| formula | space group | system | method | remark | surface formation energy [J m-2] |
|---|---|---|---|---|---|
| lithium orthophosphate (Li₃PO₄) | Pnma | (011)-oriented surface | r²SCAN | - | 0.75 |
| Mn₂CoGa (100) | P4₂/mnm | - | r²SCAN | - | 1.77 |
| triniobium aluminide (Nb₃Al) | P4/mmm | (110)-oriented surface | r²SCAN | - | 2.18 |
| Tl2BaGeTe4 | P-421c | (100) surface | r²SCAN | - | 0.18 |
| Ti2Mn2FeAl | Cmcm | (113) surface | r²SCAN | - | 2.07 |
| RhPdSn | Pnma | (201) surface | r²SCAN | - | 1.41 |
| Cr2GeC | P63/mmc | (0001) surface, no spin | PBEsol | - | 2.13 |
| Fe₂Rh₂H (001) | Cmce | - | r²SCAN | - | 1.24 |
| CuReN2 | P63/mmc | (20-21) surface | r²SCAN | may be polar | 2.59 |
| aluminum orthoarsenate (AlAsO₄) | P6̄2c | (101̄0)-oriented surface | r²SCAN+rVV10 | - | 0.08 |
| ZrTiCr2SnGe | Pmc21 | (102) surface | r²SCAN | - | 1.34 |
| CaCoH₃ (110) | Pm3̄m | - | r²SCAN | may be polar | 1.41 |
| K₂Se₂O₇ (111̄) | C2 | - | r²SCAN | - | 0.15 |
| ScAsS (102) | Pnma | - | r²SCAN | - | 0.76 |
| Ba₈Ta₉O₂₇ (001) | P4/mmm | - | r²SCAN | - | 1.21 |
| Be₄SiN₄ (011) | Pmma | - | r²SCAN | - | 2.17 |
| BeB12N2 | R-3m | (10-14) surface | r²SCAN | may be polar | 3.35 |
| Th₂HfO₆ (011̄2) | P3̄m1 | - | r²SCAN | - | 1.01 |
| Mn₄B₆O₁₂Te (100) | I4̄3m | - | r²SCAN+U | - | 1.33 |
| Mn₆IrAl (011) | Amm2 | - | r²SCAN | - | 1.66 |
| Sn3Sb2Se3 | Pm-3m | (310) surface | r²SCAN+rVV10 | - | 0.41 |
| Co2Ga3 | P-3m1 | (01-11) surface | r²SCAN | - | 1.41 |
| Ni₂Pd₇Sb (311) | C2/m | - | r²SCAN | - | 1.28 |
| Li2O | P-6 | (11-20) surface | r²SCAN | perhaps lowered by a distortion | 0.74 |
| HgCd₂Te₃ (010) | Imm2 | - | r²SCAN | - | 0.21 |
| Mn₂CuGa (111) | P4/mmm | - | r²SCAN | - | 1.37 |
| GdRuO₄ (010) | Pca2₁ | - | r²SCAN | - | 1.29 |
| LuTaOs₄Sn₂ (001) | P4/mmm | - | r²SCAN | - | 2.27 |
| YNi2 | P63/mmc | (0001) surface, no spin | r²SCAN | perhaps lowered by a distortion | 1.50 |
| manganese(IV) oxide (MnO₂) | I4/m | (100)-oriented surface | r²SCAN+U | - | 1.02 |
| Hf3TaFe8 | P3m1 | (10-12) surface | r²SCAN | - | 2.77 |
| NbVMn₄ (311) | F4̄3m | ISPIN = 1 | PBEsol | - | 3.34 |